We ran PBEsol on rescaled r²SCAN geometries (VASP) on hafnium substituting for silicon at a double Shockley-type stacking fault on (0001), (6,2) in Zhdanov notation, in silicon carbide (space group P6_3mc) (4H, Zhdanov notation read toward the Si face, charge state 0, relative to the same defect on the bulk cubic site) (remark: not checked against measurements) and found that its relative energy of the site in a cubic-stacked layer 0.9 Å from the fault centre towards the anion-terminated face is 0.156 eV, its site energy at 1.6 Å from the fault center toward the cation face (cubic stacking) is 0.156 eV and its site energy at 4.1 Å from the fault center toward the cation face (cubic stacking) is 0.152 eV.
When Si on P's site at the intrinsic stacking fault on (111) in InP (space group F-43m) (charge -1, relative to its site in the bulk on the polar fault's lower-energy side) is calculated with HSE06 on r²SCAN geometries (VASP) (remark: not checked against measurements; uncertain by about 0.005 eV from the potential step across the fault), the site energy at 0.4 Å from the fault center toward the anion face (hexagonal stacking) is 0.028 eV, the site energy ΔE in a hexagonal (h) stacking environment, 3.0 Å from the centre of the planar defect towards the cation-terminated face is 0.039 eV and the relative energy of the site in a cubic-stacked layer 3.9 Å from the fault centre towards the anion-terminated face is 0.004 eV.
We ran HSE06 on r²SCAN geometries (VASP) on N substituting for Si at the (111) coherent twin boundary in silicon (space group Fd-3m) (charge state +1, relative to its bulk site) (remark: not checked against measurements) and found that its E_seg (hexagonal stacking, 1.2 Å from the fault midplane) is 0.008 eV, its relative energy of the site with local cubic stacking at a distance of 2.0 Å from the middle of the fault is -0.005 eV and its relative energy of the site with local cubic stacking at a distance of 5.1 Å from the middle of the fault is -0.002 eV.
When N_Sb at the ISF on the (111) plane in indium(III) antimonide (space group F-43m) (charge state 0, relative to its bulk site) is calculated with HSE06 on r²SCAN geometries (VASP) (remark: not checked against measurements; the reference site may not be converged), the site energy at 0.5 Å from the fault center toward the anion face (hexagonal stacking) is 0.004 eV and the site energy ΔE in a hexagonal (h) stacking environment, 3.3 Å from the centre of the planar defect towards the cation-terminated face is 0.010 eV.
When Bi_P at the (110) APB in gallium(III) phosphide (space group F-43m) (after in-plane rigid-body translation from the ideal structure, charge state 0, relative to the same site in the bulk) is calculated with r²SCAN (VASP) (remark: not checked against measurements; the reference site may not be converged), the site energy at 1.0 Å from the fault center with 1 P and 3 Ga neighbors is -0.260 eV, the site energy at 2.9 Å from the fault center with 4 Ga neighbors is 0.112 eV, the site energy at 4.8 Å from the fault center with 4 Ga neighbors is -0.036 eV and the site energy at 6.8 Å from the fault center with 4 Ga neighbors is 0.103 eV.
When Ti on In's site at the intrinsic stacking fault on (111) in InAs (space group F-43m) (charge +1, relative to its site in the bulk on the polar fault's lower-energy side) is calculated with PBEsol on rescaled r²SCAN geometries (VASP) (remark: not checked against measurements; uncertain by about 0.005 eV from the potential step across the fault), the site energy ΔE in a hexagonal (h) stacking environment, 0.4 Å from the centre of the planar defect towards the cation-terminated face is -0.066 eV and the site energy at 3.1 Å from the fault center toward the anion face (hexagonal stacking) is -0.043 eV.
When W on Ru's site at the intrinsic stacking fault on (111) in Ru (space group Fm-3m) (relative to its site in the bulk) is calculated with r²SCAN (VASP) (remark: not checked against measurements), the E_seg (hexagonal stacking, 1.1 Å from the fault midplane) is 0.033 eV, the relative energy of the site with local cubic stacking at a distance of 3.2 Å from the middle of the fault is 0.029 eV, the relative energy of the site with local cubic stacking at a distance of 5.4 Å from the middle of the fault is -0.011 eV and the relative energy of the site with local cubic stacking at a distance of 9.8 Å from the middle of the fault is 0.012 eV.
We ran PBEsol on rescaled r²SCAN geometries (VASP) on selenium at a substitutional germanium site at the extrinsic stacking fault on the (111) plane in germanium (space group Fd-3m) (charge state 0, relative to its bulk site) (remark: not checked against measurements; the reference site may not be converged) and found that its relative energy of the site with local cubic stacking at a distance of 1.2 Å from the middle of the fault is -0.141 eV and its E_seg (hexagonal stacking, 2.0 Å from the fault midplane) is -0.148 eV.
We ran HSE06 on r²SCAN geometries (VASP) on Cu interstitial at the (111) CTB in gallium(III) arsenide (space group F-43m) (rotation-related twin domains, q = +1, E − E_bulk, with E_bulk at its most stable bulk site on the polar boundary's lower-energy side) (remark: not checked against measurements; uncertain by about 0.005 eV from the potential step across the fault) and found that its relative defect energy ΔE at a site with 3 arsenic and 3 gallium neighbours, 1.5 Å from the fault mid-plane on the cation-face side is 0.039 eV.
When Sc_Au at the ISF on the (111) plane in gold (space group Fm-3m) (vs. its position in the bulk host) is calculated with r²SCAN (VASP) (remark: not checked against measurements), the E_seg (hexagonal stacking, 1.2 Å from the fault midplane) is 0.021 eV, the relative energy of the site with local cubic stacking at a distance of 3.6 Å from the middle of the fault is -0.006 eV, the relative energy of the site with local cubic stacking at a distance of 6.0 Å from the middle of the fault is 0.004 eV and the relative energy of the site with local cubic stacking at a distance of 10.7 Å from the middle of the fault is 0.003 eV.
We ran PBEsol on rescaled r²SCAN geometries (VASP) on Sn_Ga at the (110) APB in gallium antimonide (space group F-43m) (charge state +1, relative to its bulk site) (remark: not checked against measurements) and found that its site energy at 1.0 Å from the fault center with 1 Ga and 3 Sb neighbors is -0.165 eV and its site energy at 3.3 Å from the fault center with 4 Sb neighbors is 0.015 eV.
When Ga_Al at the (111) APB in scandium trialuminide (space group Pm-3m) (shift vector (1/2)[1-10], taking its bulk site as zero) is calculated with PBEsol on rescaled r²SCAN geometries (VASP) (remark: not checked against measurements), the site energy at 1.1 Å from the fault center with 8 Al and 4 Sc neighbors is 0.004 eV, the site energy at 1.1 Å from the fault center with 9 Al and 3 Sc neighbors is 0.057 eV and the site energy at 3.5 Å from the fault center with 4 Sc and 8 Al neighbors is -0.025 eV.